Calculated properties

ScHfCu (space group I4mm) / r2SCAN meta-GGA / mass density: 8.37 g/cc / signed distance to the hull of all other phases (positive above): 102 meV per atom / cohesive energy E_c: 4.84 eV per atom / density of states at the Fermi energy: 0.99 per eV per atom